First-principles data

When the magnesium–iodine neutral-atom pair in isolation (lowest electronic state found, head-on collision, by centre-of-mass energy) is calculated with scalar-relativistic LDA (remark: not checked against measurements), the apsis of the collision at 1000 eV is 0.534 Å and the apsis of the collision at 3000 eV is 0.3582 Å.

When the helium–germanium neutral-atom pair in isolation (lowest electronic state found, head-on collision, by centre-of-mass energy) is calculated with scalar-relativistic r2SCAN (remark: not checked against measurements), the apsis of the collision at 1 eV is 1.601 Å, the apsis of the collision at 3 eV is 1.323 Å, the apsis of the collision at 10 eV is 1.048 Å, the apsis of the collision at 30 eV is 0.818 Å, the apsis of the collision at 100 eV is 0.579 Å and the apsis of the collision at 300 eV is 0.3809 Å.

When the vanadium–bismuth neutral-atom pair in isolation (lowest electronic state found, head-on collision, by centre-of-mass energy) is calculated with scalar-relativistic r2SCAN (remark: not checked against measurements), the apsis of the collision at 1000 eV is 0.657 Å and the apsis of the collision at 3000 eV is 0.4707 Å.

When the yttrium–rhenium neutral-atom pair in isolation (lowest electronic state found, head-on collision, by centre-of-mass energy) is calculated with scalar-relativistic MP2 (remark: not checked against measurements; lacks spin-orbit coupling, which matters here), the apsis of the collision at 30 eV is 1.395 Å and the apsis of the collision at 100 eV is 1.163 Å.